{"formula": "C10H6Tl2F4N4", "sg": "No. 12", "case": "under 4 GPa", "xc": "rVV10", "remark": "without LO-TO splitting", "top optical phonon [cm-1]": 3223}
{"formula": "CuZnO2", "sg": "No. 59", "xc": "MACE-MPA-0 (machine-learned potential)", "remark": "without LO-TO splitting", "top optical phonon [cm-1]": 420}